At the r²SCAN level, Hf_Zr in ZrPd₆In (P4/mmm) (on 1 of 4 sublattice sites) shows a lattice parameter along the a axis of 4.003 Å, a lattice parameter c of 8.001 Å, an average distance from the dopant site to its 12 nearest neighbors of 2.806 Å and a ΔV/V (per-atom volumes) of -0.216 %.

At the HSE06+D3 level, WMoSSe₃ (P2/m) shows a lattice parameter along the a axis of 5.595 Å, a lattice parameter b of 3.232 Å, a lattice parameter c of 12.99 Å, a ρ_calc of 7.759 g/cm³, an average nearest-neighbour interatomic distance of 2.448 Å and an angle between the a and c axes of the conventional cell of 90.44 degrees.

At the r2SCAN+rVV10 level, Sb₂AsS₂ (C2/m) shows a lattice parameter along the a axis of 10.89 Å, a lattice parameter b of 3.950 Å and a lattice parameter c of 12.54 Å.

At the r²SCAN level, Sc10Ga3As3 (P-62m) shows a lattice parameter along the a axis of 7.933 Å and a lattice parameter c of 5.907 Å.